{"compound": "Mg₂CdZnO₄", "space_group": "Cmmm", "method": "HSE", "theoretical band gap [eV]": 2.57}
{"compound": "LaAgSbF", "space_group": "P4/nmm", "method": "WC", "theoretical band gap [eV]": 0.00}
{"compound": "Ca3Ga3Sn2VO14", "space_group": "P321", "system": "on the lattice of Ca3Al3Sn2VO14", "method": "DD-r2SCANH", "theoretical band gap [eV]": 3.98}
{"compound": "Xe", "space_group": "Fm-3m", "system": "R-3m before relaxation", "method": "HSE06+D3", "theoretical band gap [eV]": 7.38, "expt.": "Xe (solid): band gap = 9.3 eV (at normal density)"}